Simulation summary

At the r²SCAN level, Ti2GeC MAX phase in P63/mmc shows a hyperbolic bandwidth of 0.00 eV, a CIELAB chroma of 2, a CIE L* of 75, an a* value of -1, a b* of 1 and a lowest plasma energy ħω_p over all polarisations of 4.04 eV.